Task: estimate the r²SCAN result for a random mixed crystal of Nb<sub>3</sub>Te<sub>0.25</sub>Au<sub>0.75</sub> in Pm-3n.
Answer: ΔE<sub>mix</sub> 9.4 meV atom⁻¹, regular-solution coefficient of the mixing energy 0.201 eV per shared site, net spin magnetic moment per atom 0.00 μ_B/atom, theoretical density 10.62 g/cc and (V − V<sub>Vegard</sub>)/V<sub>Vegard</sub> 0.1 %

Q: What does r²SCAN give for a random mixed crystal of Ba<sub>0.743</sub>Sr<sub>0.257</sub>O<sub>2</sub> in I4/mmm?
A: The ΔE<sub>mix</sub> is 8.4 meV atom⁻¹, the regular-solution coefficient of the mixing energy is 0.132 eV per shared site, the theoretical density is 5.40 g/cc and the (V − V<sub>Vegard</sub>)/V<sub>Vegard</sub> is 1.1 %.

Q: What does r²SCAN give for a random mixed crystal of Sr<sub>3</sub>Al<sub>2</sub>Sn<sub>0.5</sub>Si<sub>1.5</sub> in Immm?
A: The ΔE<sub>mix</sub> is 6.7 meV atom⁻¹, the regular-solution coefficient of the mixing energy is 0.125 eV per shared site, the theoretical density is 3.43 g/cc and the (V − V<sub>Vegard</sub>)/V<sub>Vegard</sub> is 0.1 %.

Task: estimate the r²SCAN result for a random mixed crystal of Rh<sub>0.5</sub>Co<sub>1.5</sub>Si in Pnma.
Answer: ΔE<sub>mix</sub> 27.2 meV atom⁻¹, regular-solution coefficient of the mixing energy 0.217 eV per shared site, net spin magnetic moment per atom 0.47 μ_B/atom, theoretical density 8.25 g/cc and (V − V<sub>Vegard</sub>)/V<sub>Vegard</sub> 1.7 %

Q: What does r2SCAN+U give for a random alloy of Ba5V2.5Co2.5O14 in C2/m?
A: The ΔE<sub>mix</sub> is -89.6 meV atom⁻¹, the regular-solution coefficient of the mixing energy is -1.720 eV per shared site, the net spin magnetic moment per atom is 0.23 μ_B/atom, the theoretical density is 5.77 g/cc and the (V − V<sub>Vegard</sub>)/V<sub>Vegard</sub> is 0.4 %.

Q: What does r²SCAN give for a random mixed crystal of Au<sub>0.5</sub>Ta<sub>0.5</sub> in Im-3m (remark: The cell didn't keep the structure that is given, since it was strained by 19%, so its values are those of a distorted form)?
A: The ΔE<sub>mix</sub> is 1.5 meV atom⁻¹, the regular-solution coefficient of the mixing energy is 0.006 eV per shared site, the theoretical density is 17.85 g/cc and the (V − V<sub>Vegard</sub>)/V<sub>Vegard</sub> is 5.8 %.

Task: estimate the r²SCAN result for a random mixed crystal of Ni<sub>0.267</sub>B<sub>0.733</sub>As in F-43m.
Answer: ΔE<sub>mix</sub> 71.3 meV atom⁻¹, regular-solution coefficient of the mixing energy 0.729 eV per shared site, net spin magnetic moment per atom 0.01 μ_B/atom, theoretical density 5.62 g/cc and (V − V<sub>Vegard</sub>)/V<sub>Vegard</sub> -1.2 %

Q: What does r2SCAN+rVV10 give for a random mixed crystal of CdSi<sub>0.75</sub>Ge<sub>0.25</sub>As<sub>2</sub> in I-42d?
A: The ΔE<sub>mix</sub> is 0.6 meV atom⁻¹, the regular-solution coefficient of the mixing energy is 0.013 eV per shared site, the theoretical density is 5.22 g/cc and the (V − V<sub>Vegard</sub>)/V<sub>Vegard</sub> is 0.0 %.